a-InGaZnO4, Ga atom (bonded to 4 O; 2.97 Å from the defect) at an O vacancy (charge +2; the missing O was bonded to 2 In and 1 Ga; nearest metals Ga at 2.4 Å, In at 2.5 Å, In at 2.5 Å, Ga at 3.0 Å and Zn at 3.1 Å) / LAK on r2SCAN geometries (remark: such values missed their lab check; a learned potential made the glass) / ⁷¹Ga quadrupole coupling C_Q (eQV_zz/h): 23.2 MHz
a-Ga2O3, Ga atom (neighbours O at 1.87, 2.01, 2.04 and 2.05 Å; H at 1.52 Å; nearest metal Ga at 3.10 Å; 1.52 Å from the defect) at an O vacancy holding two H (charge 0; as two H on metals; the missing O was bonded to 3 Ga; nearest metals Ga at 1.8 Å, Ga at 1.8 Å, Ga at 2.5 Å, Ga at 3.1 Å and Ga at 3.5 Å) / HSE06 on r2SCAN geometries (remark: such values missed their lab check; a learned potential made the glass) / ⁷¹Ga quadrupole coupling C_Q (eQV_zz/h): -41.2 MHz / EFG tensor asymmetry: 0.47